Simulation summary

| crystal | symmetry | expt. | method | result |
|---|---|---|---|---|
| tetragonal PdO | P42/mmc | linear thermal expansion coefficient 6.7 10⁻⁶/K (tetragonal, along a, 293 to 1023 K) | PBEsol, quasi-harmonic to first order | average linear thermal expansion coefficient from 300 to 1000 K calculated with PBEsol 7.4 ppm/°C; average linear thermal expansion coefficient at room temperature (PBEsol) 5.9 ppm/°C; mode-averaged Grüneisen parameter at room temperature calculated with the PBEsol functional 1.13 |
| TmRh₂P₂ | P-3m1, trigonal | - | PBEsol, quasi-harmonic to first order | average linear thermal expansion coefficient from 300 to 1000 K calculated with PBEsol 8.6 ppm/°C; average linear thermal expansion coefficient at room temperature (PBEsol) 7.9 ppm/°C; mode-averaged Grüneisen parameter at room temperature calculated with the PBEsol functional 1.60; (∂P/∂T)_V at room temperature from PBEsol 3.69 MPa/K |
| Zr₅ZnSn₃ | P6₃/mcm, hexagonal | - | PBEsol, quasi-harmonic to first order | average linear thermal expansion coefficient from 300 to 1000 K calculated with PBEsol 9.5 ppm/°C; average linear thermal expansion coefficient at room temperature (PBEsol) 9.0 ppm/°C; mode-averaged Grüneisen parameter at room temperature calculated with the PBEsol functional 1.63; (∂P/∂T)_V at room temperature from PBEsol 3.16 MPa/K |
| Lu₅NiPb₃ | P6₃/mcm, hexagonal | - | PBEsol, quasi-harmonic to first order | average linear thermal expansion coefficient from 300 to 1000 K calculated with PBEsol 13.4 ppm/°C; average linear thermal expansion coefficient at room temperature (PBEsol) 13.3 ppm/°C; mode-averaged Grüneisen parameter at room temperature calculated with the PBEsol functional 1.54; (∂P/∂T)_V at room temperature from PBEsol 2.61 MPa/K |